{"compound": "F/SiO2(0001) (α-quartz, F coverage 9.7 nm⁻²)", "system": "etch step (*O)SiF3 + HCl(g) → *OH + SiClF3(g) (HCl breaking the last Si-O back bond; once the site has reacted with 1 HF), 1.44 nm² slab model", "method": "HSE06-D3(BJ)//r2SCAN+rVV10", "remark": "r2SCAN+rVV10 missed its lab check on barriers; a higher saddle may lie on the way", "ΔE‡ relative to the adsorbed reactants [eV]": 1.69, "transition state energy ETS referenced to the free reactants [eV]": 1.48, "reverse barrier from the adsorbed products [eV]": 1.53, "maximum energy increase from any state to any later state along the reaction path, counting desorption [eV]": 1.69}
{"compound": "otherwise clean Si(001)-2×1, with one C atom as the first atom's partner in its dimer", "system": "reaction Cl* + H* → HCl(g) (recombinative desorption) at neighbouring atoms of two dimers in one row (Si-Cl and Si-H), 2.36 nm² cell", "method": "rev-vdW-DF2//r2SCAN+rVV10", "remark": "r2SCAN+rVV10 missed its lab check on barriers; no saddle was found", "reaction barrier referenced to the starting point of the path [eV]": 2.28, "energetic span δE, max(Ej − Ei) with state j after state i, desorption included [eV]": 2.32}
{"compound": "amorphous Si3N4 with surface densities of 4.3 NH2 and 4.3 NH per nm²", "system": "reaction C2H3O2* + H2 → AcOH + H* at a full inhibitor layer of acetic acid (bound by AcOH + NH2* → C2H3O2* + NH3; 4.3 per nm²), slab cell with a surface area of 1.16 nm²", "method": "rev-vdW-DF2//r2SCAN+rVV10", "remark": "r2SCAN+rVV10 missed its lab check on layers' densities and losses; its edge-sharing tetrahedra may be unusually reactive; one patch of a glass that a learned potential made; the slab has a lower form", "transition-state energy relative to the adsorbed state [eV]": 1.95, "ΔETS (vs. separated reactants) [eV]": 1.85, "adsorbed-product state energy with respect to the isolated reactants [eV]": 0.30, "ΔE, separated reactants → separated products [eV]": 0.97, "energy of desorption of the volatile product [eV]": 0.67}
{"compound": "mono-Cl-terminated Ge(100)-(2×1) (one Cl bonded to each dimer atom)", "system": "etch step H(g) → H (on its neighbour Ge), with the surface's Ge-Ge parted (the first reaction of H• near the Ge-Ge back bond of (*Ge)2GeCl2; once the site has reacted with 1 Cl2), A = 1.28 nm² per surface cell", "method": "HSE06-D3(BJ)//r2SCAN+rVV10", "remark": "this method missed its lab check on barriers; a lower path may exist; another bond may react more easily; includes the strain of a crowded layer; semilocal DFT tends to lower or remove radicals' barriers; the saddle may be that of another motion", "intrinsic barrier from the adsorbed state [eV]": 0.05, "apparent activation barrier relative to the separated reactants [eV]": 0.02, "transition-state energy relative to the final state, ETS − EFS [eV]": 0.99, "overall energy barrier (largest energy rise from any state to any later state) [eV]": 0.05}